SrAg2V4O12 (P4/nbm, tetragonal), inner-shell 1s electrons of O atoms by HSE06 hybrid DFT -> binding energy from the valence band top 527.62 eV
NiWO4 (P2/c, monoclinic), inner-shell 4f electrons of W atoms, reference: tungsten, in space group 229 by r2SCAN meta-GGA -> binding energy from the valence band top 33.29 eV, binding energy shift 1.89 eV, initial state part of the shift 0.71 eV, screening part of the shift 1.19 eV
Y7ScO12 (C2/c), Y 3d core level, reference: yttrium, in space group 194 by r2SCAN meta-GGA -> binding energy from the valence band top 154.50 eV, binding energy shift -1.30 eV, initial state part of the shift -3.74 eV, screening part of the shift 2.44 eV
2H-SiC, inner-shell 1s electrons of C atoms, reference: graphite, in space group 194 by r2SCAN meta-GGA -> binding energy from the valence band top 281.68 eV, binding energy shift -2.72 eV, initial state part of the shift -2.60 eV, screening part of the shift -0.12 eV
Ca2CrNbO6 (P21/c, monoclinic), inner-shell 2p3/2 electrons of Ca atoms by r2SCAN+U -> binding energy from the valence band top 346.88 eV
ReO3-type WO3, inner-shell 1s electrons of O atoms by HSE06 hybrid DFT -> binding energy from the valence band top 526.65 eV
InGaN2 (Pmc21, orthorhombic), inner-shell 2p electrons of Ga atoms, reference: gallium, in space group 64 by r2SCAN meta-GGA -> binding energy from the valence band top 1115.62 eV, binding energy shift -0.78 eV, initial state part of the shift -2.12 eV, screening part of the shift 1.35 eV
double perovskite Ba2InNbO6, inner-shell 1s electrons of O atoms, reference: IrO2, in space group 136 by r2SCAN meta-GGA -> binding energy from the valence band top 527.60 eV, binding energy shift -2.40 eV, initial state part of the shift -3.66 eV, screening part of the shift 1.26 eV